Compound & Space group & System & Theory & Result \\
\hline
orthorhombic ZnHg$_2$MgTe$_4$ & Pmm2, #25 & uniaxial strain ε = -1% along [001] & HSE06 & longest distance from Te to its first shell of neighbours 2.839 Å; mean transverse strain 0.386 % \\
orthorhombic ReMoS$_2$Te$_2$ & Imm2, #44 & +1.6% isotropic strain within the (001) plane & r²SCAN & longest distance from Te to its first shell of neighbours 2.914 Å; strain normal to the (001) plane -1.986 % \\
monoclinic Sn$_2$SeTe & Cm, #8 & uniaxial strain ε = -0.5% along [100] & r²SCAN+rVV10 & longest distance from Te to its first shell of neighbours 3.386 Å; mean transverse strain 0.076 % \\
MgHg2Zn3Te6 & Pmm2 & at 2 GPa & HSE06 & longest distance from Te to its first shell of neighbours 2.788 Å; change in volume -4.119 % \\
monoclinic CdPb$_4$S$_2$Te$_3$ & Cm, #8 & 4 GPa & r²SCAN & longest distance from Te to its first shell of neighbours 3.862 Å; change in volume -8.982 % \\
orthorhombic Cd$_3$GeS$_3$Te & Amm2, #38 & -4.5% isotropic strain within the (001) plane & HSE06 & longest distance from Te to its first shell of neighbours 2.855 Å; strain normal to the (001) plane 7.910 % \\
orthorhombic ZnBeSeTe & Pmm2, #25 & -1% isotropic strain within the (010) plane & r²SCAN & longest distance from Te to its first shell of neighbours 2.580 Å; strain normal to the (010) plane 0.619 % \\
monoclinic Hg$_2$Pb$_3$S$_2$Te$_3$ & Cm, #8 & uniaxial strain ε = -1.6% along [010] & GGA-PBEsol & longest distance from Te to its first shell of neighbours 3.253 Å; mean transverse strain 0.567 % \\
Rb2Cu2STe & Amm2 & +1.5% uniaxial strain along [010] & HSE06 & longest distance from Te to its first shell of neighbours 2.454 Å \\
triclinic C$_{12}$H$_{10}$P$_2$Te$_2$ & P1, #1 & - & rVV10 & longest distance from Te to its first shell of neighbours 2.145 Å \\
monoclinic GaBi$_3$S$_3$Te$_3$ & Pm, #6 & +1.2% isotropic strain within the (001) plane & r²SCAN+rVV10 & longest distance from Te to its first shell of neighbours 3.062 Å; strain normal to the (001) plane -1.477 % \\
orthorhombic Sc$_2$S$_2$Te & Immm, #71 & +3% isotropic strain within the (001) plane & HSE06 & longest distance from Te to its first shell of neighbours 2.926 Å; strain normal to the (001) plane -2.228 % \\